Simulation summary

(101) surface of α-cristobalite SiO2 with a single-silanol density of 4.9 nm⁻², O atom (in C8H11O2Si; bonded to C and Si; accepting an H bond from O; one of 2 alike) of the adsorbed product of the step O-H* + SiPh(OMe)3 → O-SiPh(OMe)2* + MeOH, coverage 0.61 per nm² / HSE06 ΔSCF on r²SCAN+rVV10 geometries (remark: its lab check passed, but had no case like this; the product may have lower forms) / core-level O 1s binding energy (from the vacuum level of the adsorbate-free surface, calibrated to one measured line): 538.25 eV / core-level O 1s binding-energy shift (relative to the substrate's own line): 0.30 eV